{"compound": "cubic Zr₄FeRu₃Co₁₆", "space_group": "P4̄3m", "method": "PBEsol+DMFT", "largest long-lived d-shell local moment in the paramagnetic state [μ_B]": 2.691, "largest unscreened (instantaneous) d-shell local moment [μ_B]": 2.868}
{"compound": "monoclinic Sc₂AlNbO₇", "space_group": "Cm", "system": "neutral Nb_Sc defect, simulation box of 33 atoms", "method": "PBEsol+DMFT", "largest long-lived d-shell local moment in the paramagnetic state [μ_B]": 1.756, "largest unscreened (instantaneous) d-shell local moment [μ_B]": 2.059}
{"compound": "tetragonal Cs₂NbCl₄I₂", "space_group": "I4/mmm", "method": "PBEsol+DMFT", "largest long-lived d-shell local moment in the paramagnetic state [μ_B]": 0.952, "largest unscreened (instantaneous) d-shell local moment [μ_B]": 1.643}
{"compound": "trigonal TiTa₃W₂N₆", "space_group": "P3m1", "system": "neutral V_N defect (site 1 of 6), simulation box of 48 atoms", "method": "PBEsol+DMFT", "largest long-lived d-shell local moment in the paramagnetic state [μ_B]": 0.199, "largest unscreened (instantaneous) d-shell local moment [μ_B]": 1.438}
{"compound": "orthorhombic sodium nickel oxide", "space_group": "Pmmn", "method": "PBEsol+DMFT", "largest long-lived d-shell local moment in the paramagnetic state [μ_B]": 0.986, "largest unscreened (instantaneous) d-shell local moment [μ_B]": 1.325}
{"compound": "hexagonal ZrNiGe(101̄0) surface", "space_group": "P6₃mc", "system": "3.5 Å thick", "method": "PBEsol+DMFT", "largest long-lived d-shell local moment in the paramagnetic state [μ_B]": 0.186, "largest unscreened (instantaneous) d-shell local moment [μ_B]": 1.016, "quasiparticle mass renormalization": 1.261}
{"compound": "hexagonal Zr₃Ti₃CoSe₂", "space_group": "P6̄2m", "method": "PBEsol+DMFT", "largest long-lived d-shell local moment in the paramagnetic state [μ_B]": 0.175, "largest unscreened (instantaneous) d-shell local moment [μ_B]": 1.634}
{"compound": "WRh2Co", "system": "(100) film, about 8 Å thick ({0001} on the underlying hexagonal axes)", "method": "PBEsol+DMFT", "largest long-lived d-shell local moment in the paramagnetic state [μ_B]": 0.627, "largest unscreened (instantaneous) d-shell local moment [μ_B]": 1.574, "quasiparticle mass renormalization": 1.586}
{"compound": "monoclinic Co₁₆Ni₂P₉", "space_group": "Cm", "system": "pair in the middle configuration", "method": "PBEsol+DMFT", "largest long-lived d-shell local moment in the paramagnetic state [μ_B]": 0.556, "largest unscreened (instantaneous) d-shell local moment [μ_B]": 1.494}
{"compound": "orthorhombic barium hafnium sulfide", "space_group": "Cmmm", "system": "vanadium at the Hf position, sublattice concentration 1/6", "method": "PBEsol+DMFT", "largest long-lived d-shell local moment in the paramagnetic state [μ_B]": 1.134, "largest unscreened (instantaneous) d-shell local moment [μ_B]": 1.851}
{"compound": "CoCu", "space_group": "R-3m", "method": "PBEsol+DMFT", "largest long-lived d-shell local moment in the paramagnetic state [μ_B]": 0.843, "largest unscreened (instantaneous) d-shell local moment [μ_B]": 1.621, "quasiparticle mass renormalization": 2.262}
{"compound": "L12 FePt₃", "space_group": "Pm3̄m", "system": "Mg_Fe defect, sublattice concentration 1/8", "method": "PBEsol+DMFT", "remark": "not the ground state", "largest long-lived d-shell local moment in the paramagnetic state [μ_B]": 2.889, "largest unscreened (instantaneous) d-shell local moment [μ_B]": 3.032}
{"compound": "Ti2C", "space_group": "Fd-3m", "system": "B substituting for C, 25% B", "method": "PBEsol+DMFT", "largest long-lived d-shell local moment in the paramagnetic state [μ_B]": 0.079, "largest unscreened (instantaneous) d-shell local moment [μ_B]": 1.570}
{"compound": "tetragonal V₂Sn(110) surface", "space_group": "I4/mmm", "system": "4.6 Å thick", "method": "PBEsol+DMFT", "largest long-lived d-shell local moment in the paramagnetic state [μ_B]": 0.890, "largest unscreened (instantaneous) d-shell local moment [μ_B]": 2.103, "quasiparticle mass renormalization": 2.049}
{"compound": "hexagonal molybdenum monoarsenide", "space_group": "P6̄m2", "method": "PBEsol+DMFT", "largest long-lived d-shell local moment in the paramagnetic state [μ_B]": 0.064, "largest unscreened (instantaneous) d-shell local moment [μ_B]": 1.747, "quasiparticle mass renormalization": 1.116}
{"compound": "BaMn2As2O", "space_group": "P4/mmm", "system": "neutral As-on-Mn antisite, 24-atom cell", "method": "PBEsol+DMFT", "largest long-lived d-shell local moment in the paramagnetic state [μ_B]": 3.866, "largest unscreened (instantaneous) d-shell local moment [μ_B]": 3.995}